First-principles data

[rev-vdW-DF2//r²SCAN+rVV10] clean m-HfO2(-111), reaction Hf* + 2 BBr3(g) → [2 B in Hf's place, with 2 Br adsorbed]* + HfBr4(g) at a top Hf atom (originally bonded to 6 O), lateral cell area of 1.31 nm² (remark: not checked against measurements): conversion-step reaction energy (negative = exothermic) = -4.90 eV
[LAK on r²SCAN geometries] amorphous phase of InGaZnO4 (3 K/ps quench), O atom (neighbours Ga at 1.85 Å (which has 3 O), Ga at 1.89 Å (5 O), Zn at 1.94 Å (5 O); 3.2 Å from the defect) at an O vacancy holding one H (charge 0; as H on metal; the missing O was bonded to 1 In, 1 Ga and 2 Zn; nearest metals Ga at 1.8 Å, Zn at 2.1 Å, In at 2.4 Å, Zn at 2.5 Å and Ga at 3.5 Å) (remark: not checked against measurements; a learned potential made the glass; it may ionize in a larger cell; this form is never the stable one in HSE06): ¹⁷O isotropic hyperfine coupling constant = -57.6 MHz, ¹⁷O hyperfine principal value (smallest in magnitude) = -46.1 MHz, ¹⁷O HFC tensor principal value of intermediate magnitude = -46.4 MHz, largest-magnitude principal value of the ¹⁷O hyperfine tensor = -80.3 MHz
[rev-vdW-DF2] the reaction AlH(CH3)2F* + RuF4* → Ru(CH3)F4* + AlH(CH3)F* on Al-terminated RuAl(100) (remark: the barrier may be too low, as DFT didn't follow the whole path): TS Al···C distance (bond cleavage) = 2.29 angstrom, C···Ru distance in the TS geometry (bond making) = 2.27 angstrom, absolute value of the transition-state imaginary frequency, frozen slab = 249 1/cm, q_Bader(ads) at the TS = -3.46 e, ZPVE correction to the forward barrier height = -0.01 eV
[RPBE on rescaled r²SCAN geometries] Al [Fm-3m], cleavage through a sheet of Ir on Al sites in the (111) plane, 3.63 Ir per nm² or 1 per 4 primitive cells of the plane, neutral cell, cut between atomic planes 2.30 Å apart (remark: the same calculation in r2SCAN missed its lab check): change in relaxed ideal work of fracture per Ir atom (energy at the new surface minus that in the bulk, negative if embrittling) = 0.22 eV, relative change in relaxed W_sep vs. the pure crystal = 8.1 %
[r²SCAN+rVV10] polar orthorhombic (Pca21) ZrO2 with Lu on 6.25% of the cation sites and compensating vacancies on 1.56% of the O sites, (111) film at 0% biaxial strain, one quasi-random Zr30Lu2O63 cell: calculated density = 6.221 g/cm^3, effective frequency of the polar phonons = 301 1/cm
[r²SCAN+rVV10] wurtzite AlN with 2.08% Mg on the cation sublattice and 2.08% O on the anion sublattice, cell relaxed to zero stress, single Al47MgN47O SQS, lowest-energy polarization inversion path found with no imposed uniformity, 48 f.u.: V‡ per cation site = 21.21 Å^3, lattice parameter ratio c/a of the transition-state structure = 1.617, calculated band gap (at the transition state) = 4.11 eV
[r2SCAN] In2O3 with an amorphous structure, O atom (bonded to 4 In; 3.35 Å from the defect) at interstitial H (charge +1; as a hydroxyl; nearest metals In at 2.6 Å, In at 2.6 Å, In at 2.6 Å, In at 3.1 Å and In at 3.5 Å) (remark: not checked against measurements; a learned potential made the glass; without the cell's charged background, about 0.2 eV higher per unit of positive charge; with the core hole its sign may differ): initial-state oxygen 1s core-electron binding energy minus its mean value in the film without defects = 0.08 eV, initial-state ΔBE(O 1s) vs. the same atom without the defect = -0.02 eV
[rev-vdW-DF2//r²SCAN+rVV10] bare Ru(0001), reaction [C5H6O2]H* + RuCp2 → [C5H6O2]Ru(C5H5)* + CpH (RuCp2 = bis(cyclopentadienyl)ruthenium) at a full inhibitor layer of acetylacetone (enol) (bound by Hacac → C5H7O2* + ½ H2; 2.5 per nm²), 1.57 nm² cell (remark: not checked against measurements): ETS − E(separated reactants) = 1.90 eV, transition-state energy relative to the adsorbed state = 2.61 eV, adsorbed-product state energy with respect to the isolated reactants = 0.98 eV, energy of the separated products relative to the separated reactants = 2.34 eV
[optB88-vdW//PBE0-D3(BJ)] gas-phase reaction Al(CH3)Br2 → AlBr + CH3Br (remark: the same calculation in ωB97M-V missed its lab check on main-group barriers): activation enthalpy at 298 K (one step) = 358.1 kJ/mol
[r²SCAN on r²SCAN+rVV10 geometries] CH3-functionalized a-SiO2 with 4.1 Si-CH3 sites per nm², C atom (in C2H6In; bonded to 3 H and In; one of 2 alike) of reacted InMe3 (split into C2H6In (on O) and CH3 (on Si)), adsorbed at a surface density of 0.69 × 10¹⁴ per cm² (remark: one small patch, and a learned potential made the glass; other products may be lower): atoms-in-molecules (AIM) charge on C in the ground state = -0.35 e, final-state Bader charge of C, including the core-hole charge = -1.20 e, Bader electrons gained by the adsorbate upon core-hole creation (overestimates the charge transfer) = 0.11
[optB88-vdW//rev-vdW-DF2] the reaction MoO2Cl2* + SiCl3* → MoO2Cl* + SiCl4* on Si-terminated tetragonal MoSi2(112) (remark: this method puts whole depositions too far uphill; the surface itself rearranges): reaction energy with each species adsorbed separately = 0.47 eV
[HSE06 + one-dimensional multiphonon theory] beta-Ga2O3, O monovacancy, O site type: 3 × Ga at mean 1.91 Å, spin polarization 1 μB at q = +1 and 0 μB at q = 0, metastable minimum used for q = 0 (remark: one charge is never the lowest (negative U); from an extrapolated curve; near or past the s-wave limit, so it only shows fast capture; such values missed their lab check badly, and real capture can be far faster): electron capture cross-section σn at 300 K via direct multiphonon emission, defect charge q = +1 before capture = 1.8e-12 cm², electron capture cross-section σn at 150 K via direct multiphonon emission, defect charge q = +1 before capture = 3.4e-12 cm², electron capture cross-section σn at 450 K via direct multiphonon emission, defect charge q = +1 before capture = 1.2e-12 cm², electron trapping coefficient at 300 K via direct multiphonon emission, trap charge state +1 prior to capture = 4.1e-05 cm³/s, thermal activation energy of σn near 300 K, electron capture at q = +1 = -0.02 eV
[DD-PBE0 on HSE06 geometries] β-Si3N4 [P63/m], N on Si's site, charge +2, spin 1/2, about Cs symmetry, nucleus: Si with 4 N at 1.72 to 1.73 Å, 1.72 Å from the atom with the most spin, the higher in isotropic coupling's size of 2 such (remark: the isotropic part lacks core polarization): Fermi-contact hyperfine coupling a for silicon-29 = 32.2 MHz, axial spin-dipolar term b of the ²⁹Si A-tensor (A∥ = a_iso + 2b) = 0.53 MHz
[r²SCAN on r²SCAN+rVV10 geometries] SiBCN glass (H atomic fraction 8%, model stoichiometry Si28B24N54C8H10), one HF molecule (remark: not checked against measurements; the glass is a bond-switching model; for the intact gas, which may also react with the glass): binding energy at the deepest site in the host (free gas as zero, negative if bound, median across 5 cells) = -0.63 eV
[RPBE//r²SCAN+rVV10] O adsorbed on clean Ge(100)-p(2×2) with tilted dimers, 9.4 atoms/nm², reaction O(g) → O(surface), lateral cell area of 1.28 nm² (remark: r2SCAN+rVV10 missed its lab check on metals; a rebuilt layer, which a real surface needn't reach): average reaction energy from zero to this coverage = -5.26 eV
[HSE06 on r²SCAN+rVV10 geometries] w-Al0.67Sc0.33N with Zn at 18.8% of the metal sites and charge-balancing vacancies at 6.25% of the N sites, 0 GPa, one Al23Sc16Zn9N45 quasirandom supercell, spatially uniform +P to −P switching through P6_3/mmc: calculated band gap (at the transition state) = 1.78 eV
[r²SCAN-D4//ωB97X-D3(BJ)] gas-phase dissociative ionization e⁻ + GaCl3(SMe2) → GaCl2(SMe2) + Cl⁺ + 2 e⁻ (remark: not checked against measurements): thermochemical onset at 0 K = 17.36 eV
[r²SCAN+rVV10] 2H-MoSe2 [P63/mmc], Hf replacing Mo: hafnium Bader net charge at a total defect charge of -1 = 1.82 e, hafnium Bader net charge at a total defect charge of -2 = 1.79 e
[HSE06] 4H-SiC [P63mc], Cl replacing C, 4H polytype, charge +2, spin 1/2, on the hexagonal site of C, about Cs symmetry, nucleus: Si with 3 C at 1.83 Å, 1 Cl at 2.50 Å and 3 Si at 2.62 to 2.63 Å, with the most spin: net spin within the atom's Voronoi cell = 0.316 electrons, PAW-sphere s spin population of the atom = 0.016 electrons, local p-channel spin population (PAW-sphere projection) = 0.135 electrons, d-orbital spin population in the atom's PAW sphere = 0.013 electrons
[RPBE//rev-vdW-DF2] the reaction Ti(CH3CH(CH3)O)(NH)* → Ti(CH3CH(CH3)OH)N* on N/Ti-terminated TiN(100) (remark: this method puts whole depositions too far uphill): reaction energy with each species adsorbed separately = 1.70 eV
[(RPA+rSE)@PBEsol//r²SCAN+rVV10] initially bare GaN(10-10) surface at HCl coverage of 6.1 nm⁻², reaction HCl(g) → HCl(surface, split or whole), lateral cell area of 0.99 nm² (remark: not checked against measurements): average reaction energy from zero to this coverage = -2.85 eV
[optB88-vdW//rev-vdW-DF2] reaction Mo((CH3)3CN)(N(CH3)2)* → Mo(N(CH3)2)* + (CH3)3CN* on Si-terminated Mo5Si3(110) (remark: the same calculation in rev-vdW-DF2 missed its lab check; a ligand is bound by another atom than usual; no saddle was found on the path): energy of the highest point on the proposed path relative to the adsorbed reactant = 0.33 eV
[rev-vdW-DF2] CHC adsorbed on Si/Ti-terminated Ti5Si3(0001), simulation cell of 1.44 nm² in the surface plane (remark: the program warned about an electronic state): q_Bader per adsorbate (average, 5.6 nm⁻²) = -2.08 e, WF at 6.9 per nm² = 4.16 eV, q_Bader per adsorbate (average, 6.9 nm⁻²) = -2.03 e
[transition-state theory on RPBE//r²SCAN+rVV10] amorphous Al2O3 film surface carrying 7.2 fluorine atoms per nm², ligand transfer F* + SiHCl(CH3)2 → H* + SiFCl(CH3)2, which hands H to a top Al atom (originally bonded to 2 O and 2 F), lateral cell area of 1.11 nm² (remark: r2SCAN+rVV10 missed its lab check on barriers; one patch of a glass that a learned potential made; the barrier may be largely the molecule's release from another site; the surface is metastable, as it has a lower form): log10 of the pseudo-first-order rate constant in s⁻¹ per free site, from the gas at 1 Torr and 150 °C = -12.7, log10 of the pseudo-first-order rate constant in s⁻¹ per free site, from the gas at 1 Torr and 250 °C = -10.3, log10 of the pseudo-first-order rate constant in s⁻¹ per free site, from the gas at 1 Torr and 350 °C = -8.6
[optB88-vdW//r²SCAN+rVV10] unpassivated, adsorbate-free p(2x2) Si(100) with asymmetric surface dimers, reaction AsH3 → AsH2* + H*, lateral cell area: 1.18 nm² (remark: r2SCAN+rVV10 missed its lab check on barriers; a lower path may exist): transition-state energy relative to the adsorbed state = 0.27 eV, ETS − E(separated reactants) = -0.60 eV
[HSE06] SiO2 on Si0.5Ge0.5(001) strained to Si, Si dangling bond (backed by two Si and one Ge, a centre of the Pb family) near the interface, 0.9 Å into the Si0.5Ge0.5 from interface 1, total charge 0, reaction: Si• + H2 → Si-H + H (remark: one path at one site in one model; the released atom ends up bonded, not free; the reactants have a lower arrangement; this method missed its lab check): Ea,fwd = 1.13 eV
[ωB97X-D3(BJ)] gaseous Y(SiH3)3⁺, doublet, rearranged, cation of: tris(silyl)yttrium: q_Hirshfeld(Y) = 0.85 e, Hirshfeld spin population on the Y atom = 0.62
[ωB97M-V//ωB97X-D3(BJ)] gas-phase dissociation SnMe(NMe2)⁺ → SnMe + NMe2⁺ (remark: not checked against measurements; a ground state's spin is unsure; the ion is taken intact, though it has a lower isomer): E_diss at 0 K = 3.99 eV
[transition-state theory on rev-vdW-DF2//r²SCAN+rVV10] Mo (110), bare, MoCl5 adsorbed on a full inhibitor layer of diethyl disulfide (bound by Et2S2 → 2 C2H5S*; 2.6 per nm²), lateral cell area: 1.54 nm² (remark: not checked against measurements; the adsorbed precursor is ionized, so this holds only at about one per cell; with estimated vibrations): Ea(molecular desorption, 400 °C) in the Arrhenius rate law = 1.82 eV, decadic logarithm of the molecular desorption rate constant in s⁻¹ at 250 °C = -0.7, decadic logarithm of the molecular desorption rate constant in s⁻¹ at 400 °C = 3.2, decadic logarithm of the molecular desorption rate constant in s⁻¹ at 550 °C = 5.7
[r2SCAN] amorphous mixed oxide of indium, gallium and zinc in the atomic proportions 1:1:2, Ga atom (bonded to 4 O; 3.84 Å from the defect) at an O vacancy (charge 0; the missing O was bonded to 1 In and 2 Zn; nearest metals In at 1.8 Å, Zn at 1.8 Å, Zn at 2.2 Å, Zn at 2.8 Å and In at 3.4 Å) (remark: such values missed their lab check; a learned potential made the glass): C_Q (e²qQ/h) of ⁷¹Ga = -13.1 MHz, ηQ = 0.48
[r²SCAN+rVV10//rev-vdW-DF2] CH3CH2CH3 adsorbed on Al/Ir-terminated IrAl(110) (remark: the same calculation in rev-vdW-DF2 missed its lab check on binding energies): harmonic Gibbs free energy of adsorption at 10 Pa and 200 °C = 0.64 eV, harmonic Gibbs free energy of adsorption at 10 Pa and 300 °C = 0.86 eV, harmonic Gibbs free energy of adsorption at 10 Pa and 400 °C = 1.07 eV
[HSE06 on r²SCAN geometries] amorphous In-Ga-Zn oxide (In:Ga:Zn = 4:1:1), O atom (bonded to 3 In and 1 Zn; 2.59 Å from the defect) at an O vacancy holding one H (charge -1; as H on metal; the missing O was bonded to 3 In and 1 Ga; nearest metals In at 2.2 Å, In at 2.2 Å, Ga at 2.6 Å, In at 2.9 Å and In at 3.0 Å) (remark: such values missed their lab check; a learned potential made the glass; metals trap two of the electrons, and in HSE06 such forms are almost never as stable as charge +1; includes a lasting rearrangement of the glass): ¹⁷O quadrupolar coupling constant C_Q = 3.47 MHz